According to r2SCAN, rhombohedral LiFeZr2O6 in R3 has a highest phonon frequency at q = 0 for the cell used in the calculation of 699.3 1/cm and a largest atomic spin magnetic moment of 4.063 μB.

At the r2SCAN level, Rb3Cr3Te5S in Cm shows a highest phonon frequency at q = 0 for the cell used in the calculation of 254.0 1/cm, a largest atomic spin magnetic moment of 3.222 μB and an excess enthalpy over a mechanical mixture of R3m RbCrS2 and R3m RbCrTe2 of 32.02 meV per atom.

At the HSE06 level, orthorhombic AlGaN2 in Cmmm shows a highest phonon frequency at q = 0 for the cell used in the calculation of 798.3 1/cm and an excess enthalpy over a mechanical mixture of P42/mnm GaN and P42/mnm AlN of 5.971 meV per atom.

According to PBEsol, orthorhombic Ba4S3Te in Pmmm has a highest phonon frequency at q = 0 for the cell used in the calculation of 199.6 1/cm.

At the r2SCAN level, La3YPd4O10 in Pm shows a highest phonon frequency at q = 0 for the cell used in the calculation of 584.4 1/cm and an excess enthalpy over a mechanical mixture of P42/m La2Pd2O5 and P42/m Y2Pd2O5 of 5.889 meV per atom.

According to HSE06, ZnScInSSe3 in P1 has a highest phonon frequency at q = 0 for the cell used in the calculation of 341.5 1/cm and an excess enthalpy over a mechanical mixture of P1 ZnIn2SSe3 and P1 ZnSc2SSe3 of 8.338 meV per atom.

At the HSE06 level, orthorhombic Al4AsSb3 in Pmm2 shows a highest phonon frequency at q = 0 for the cell used in the calculation of 356.9 1/cm.

At the r²SCAN+D3(BJ) level, orthorhombic SnGeAs2Se2 in Pnna shows a highest phonon frequency at q = 0 for the cell used in the calculation of 303.9 1/cm and an excess enthalpy over a mechanical mixture of Pnna GeAsSe and Pnna SnAsSe of 6.301 meV per atom.

According to PET-OMat-S (machine-learned potential), orthorhombic HfTi2CN in Imm2 has a highest phonon frequency at q = 0 for the cell used in the calculation of 643.0 1/cm and an excess enthalpy over a mechanical mixture of Immm HfTi2N2 and Immm HfTi2C2 of -26.56 meV per atom.

At the PBEsol level, CdGe2ZnO4 in Pm shows a highest phonon frequency at q = 0 for the cell used in the calculation of 644.9 1/cm.

At the HSE06 level, Ir3PtSn8 in Pm-3m shows a highest phonon frequency at q = 0 for the cell used in the calculation of 182.3 1/cm.

At the r2SCAN level, SrC2-II in C2/c shows a highest phonon frequency at q = 0 for the cell used in the calculation of 1917 1/cm.

At the PET-OMAD-S (machine-learned potential) level, tetragonal Ti2Co in I4/mcm shows a highest phonon frequency at q = 0 for the cell used in the calculation of 269.6 1/cm.

According to r2SCAN, orthorhombic CdZn3Te4 in Amm2 has a highest phonon frequency at q = 0 for the cell used in the calculation of 175.4 1/cm.

At the PBEsol level, tetragonal caesium calcium bromide (CsCaBr3) in P4/mbm shows a highest phonon frequency at q = 0 for the cell used in the calculation of 207.1 1/cm.

At the r2SCAN level, orthorhombic KMg2InSe2S2 in Fmm2 shows a highest phonon frequency at q = 0 for the cell used in the calculation of 319.1 1/cm.

At the PBEsol level, cubic Mg3NiO4 in Pm-3m (uniaxial strain ε = +3% along [110]) shows a highest phonon frequency at q = 0 for the cell used in the calculation of 546.1 1/cm, a largest atomic spin magnetic moment of 1.289 μB, a total energy per atom referenced to zero strain of 7.084 meV per atom and a σ (uniaxial, tension positive) of 8.123 GPa.

According to HSE06, rhombohedral Rh4SbAs3Se4 in R3 has a highest phonon frequency at q = 0 for the cell used in the calculation of 291.9 1/cm and an excess enthalpy over a mechanical mixture of P213 RhSbSe and P213 RhAsSe of 21.39 meV per atom.

According to SevenNet-l3i5 (machine-learned potential), Al3GaN2PAs in Cm has a highest phonon frequency at q = 0 for the cell used in the calculation of 547.8 1/cm and an excess enthalpy over a mechanical mixture of I-42m Ga4N2PAs and I-42m Al4N2PAs of -16.86 meV per atom.

According to r2SCAN, cubic Be3ZnSe4 in P-43m has a highest phonon frequency at q = 0 for the cell used in the calculation of 551.7 1/cm and an excess enthalpy over a mechanical mixture of F-43m ZnSe and F-43m BeSe of 24.73 meV per atom.

At the r2SCAN level, cubic CsNbF3 in Pm-3m (remark: doubtful: the cells may be in different spin or electronic states, so their differences needn't come from the stated change) shows a highest phonon frequency at q = 0 for the cell used in the calculation of 425.4 1/cm.

According to HSE06+D3, Hf2S4BrCl3 in P1 has a highest phonon frequency at q = 0 for the cell used in the calculation of 572.6 1/cm and an excess enthalpy over a mechanical mixture of P-1 HfS2Br2 and P-1 HfS2Cl2 of 1.602 meV per atom.

At the PBE0 level, monoclinic KSeBiS in Cm shows a highest phonon frequency at q = 0 for the cell used in the calculation of 350.1 1/cm.

According to HSE06, PbCu2O2 in I41/amd has a highest phonon frequency at q = 0 for the cell used in the calculation of 600.1 1/cm.